First-principles data

At the harmonic transition-state theory on r2SCAN+rVV10//rev-vdW-DF2 level, NH3* → NH2* + H* on Mo(110) precovered with 7.1 F/nm² (simulation cell of 1.12 nm² in the surface plane) (remark: the same calculation in rev-vdW-DF2 missed its lab check on clean surfaces' barriers; the barrier may be too high, as the path starts above the reactants' lowest state; the layer rearranges into a higher form than its reference, and a lower one may exist; any barrier to entering the layer is left out) shows a log10 of the reaction probability per collision from the gas (300 °C, if the layer doesn't block it) of -0.5.
According to harmonic transition-state theory on rev-vdW-DF2, the reaction Ru(cymene)(chd)* → Ru(cymene)* + chd* on Ru(0001) precovered with 5.0 H per nm² (1.59 nm² cell, chd: 1,3-cyclohexadiene, cymene: p-cymene) (remark: this method missed its lab check on clean surfaces' barriers; the search may have missed a lower arrangement of the layer; the path may rise further; any barrier to entering the layer is left out; only an estimate, as no saddle converged; may be too fast, as any rise to the separated fragments isn't counted) has a log10 of the reaction probability per collision from the gas (300 °C, if the layer doesn't block it) of -0.2.
According to harmonic transition-state theory on RPBE//rev-vdW-DF2, the reaction Rh(acac)(cod)* → Rh(cyclo[CH2CH2CHCHCH2CHCHCH])(acac)* + H* on Rh(111) precovered with 0.6 acac per nm² (1.57 nm² cell, acac: acetylacetonate, cod: 1,5-cyclooctadiene) (remark: may be too fast, as any rise to the separated fragments isn't counted) has a log10 of the reaction probability per collision from the gas (300 °C, if the layer doesn't block it) of -20.2.